Computed values

According to DFT-PBE, the neutral C interstitial (C_{i}) in cubic Laves phase Al2Ca (24-atom cell) has a density of states within about 0.4 eV of the Fermi level of 0.430 states/eV per atom.
According to DFT-PBEsol, InPdLu [P31m] has a density of states within about 0.4 eV of the Fermi level of 0.575 states/eV per atom.
According to WC, As incorporated on the Si sublattice (AsSi) (next to 2 Ni, 3 Si and 4 Ti) in NiTi3Si4 [Pm] (25% As) has a density of states within about 0.4 eV of the Fermi level of 0.612 states/eV per atom.
At the DFT-PBE level, an atomically thin sheet of SnZrS2Te2 shows a density of states within about 0.4 eV of the Fermi level of 0.285 states/eV per atom.
At the vdW-DF-C09 level, Sr incorporated on the Li sublattice (SrLi) in ZnLiSb [Pmmn] (under +0.5% of biaxial strain in the (100) plane, 1 in 8) shows a density of states within about 0.4 eV of the Fermi level of 0.118 states/eV per atom.
According to DFT-PBE, Re2Mo2WS10 [Cm] has a density of states within about 0.4 eV of the Fermi level of 0.208 states/eV per atom.
At the DFT (r2SCAN) level, Ga5Ba [P6/mmm] (remark: doubtful) shows a density of states within about 0.4 eV of the Fermi level of 0.422 states/eV per atom.
At the DFT (r2SCAN) level, NbTi4Zr3N8 [Pm] shows a density of states within about 0.4 eV of the Fermi level of 0.381 states/eV per atom.
According to DFT (r2SCAN), vanadium incorporated on the Ta sublattice in MoW2TaN4 [P-3m1] (1 in 4) has a density of states within about 0.4 eV of the Fermi level of 0.427 states/eV per atom.
According to LDA+SOC, I incorporated on the Te sublattice (ITe) (site 1 of 4) in orthorhombic WTe2 (12.5% I) has a density of states within about 0.4 eV of the Fermi level of 0.325 states/eV per atom.
At the DFT-PBEsol level, Hf2TaC3 [C2/m] shows a density of states within about 0.4 eV of the Fermi level of 0.231 states/eV per atom.
At the optB88-vdW level, W incorporated on the Nb sublattice (WNb) in NbTaC2 [R-3m] (1 in 7) shows a density of states within about 0.4 eV of the Fermi level of 0.349 states/eV per atom.